Computed values

When AlB2 (R-3m) is calculated with r²SCAN, the heat of formation is 0.06 eV per atom. Experiment gives AlB2 (P6/mmm) a formation enthalpy of -66.94 kJ/mol (298 K).
When YRh3O6 (C2/m) is calculated with r²SCAN, the heat of formation is -1.61 eV per atom.
When KAgSnS3 (Pc) is calculated with r²SCAN, the heat of formation is -0.69 eV per atom.
When Ir2AlSb3Te2 (Pc) is calculated with r²SCAN, the heat of formation is -0.43 eV per atom.
When Ta5IrSi2 (I4/mcm) is calculated with r²SCAN, the heat of formation is -0.56 eV per atom.
We ran r²SCAN on Zn3Mn3GeReN8 (R3m) and found that its heat of formation is -0.29 eV per atom.
When Nb2Se (P4/nmm) is calculated with r²SCAN, the heat of formation is -0.62 eV per atom.
We ran r²SCAN on ordered Ge0.5Si0.5As (Cm) and found that its heat of formation is -0.04 eV per atom.
When AgGaTe2 (I-42d) is calculated with HSE06, the heat of formation is -0.40 eV per atom. Experimentally, it has a formation enthalpy of -140.2 kJ/mol.
We ran PBEsol on CsTl2CuTiTe4 (P212121) and found that its heat of formation is -0.52 eV per atom.
When BeNH (P4/nmm) is calculated with r²SCAN+rVV10, the heat of formation is -0.91 eV per atom.
When zinc-blende SnC is calculated with HSE06, the heat of formation is 0.80 eV per atom.
We ran r²SCAN on Ta3Ru2 (R-3m) and found that its heat of formation is -0.34 eV per atom.
We ran rev-vdW-DF2 on In2Ta3Se6 (P-6m2) and found that its heat of formation is -0.70 eV per atom.
We ran r²SCAN on Cr9C7N2 (Immm) and found that its heat of formation is -0.06 eV per atom.
We ran r²SCAN on Ga7AsN6 (R3) and found that its heat of formation is -0.47 eV per atom.